[r2SCAN ΔSCF on r2SCAN+rVV10 geometries] pristine (1̄11) facet of m-ZrO₂, surface Zr atom (bonded to 5 O, and to F of the adsorbate; 0.7 Å below the adsorbate-free surface's top heavy atom) beside the adsorbed product of the step WF5* → WF4* + F* (earlier: WF6 dissociates at its bond to F), coverage 0.75 per nm² (remark: its lab check passed, but had no case like this; its calibration, in a metal, may not carry over; the product may have lower forms; less sure for a transition metal in a compound): Zr 3d5/2 binding energy (referenced to the vacuum level of the adsorbate-free surface, calibrated to one measured line) = 186.73 eV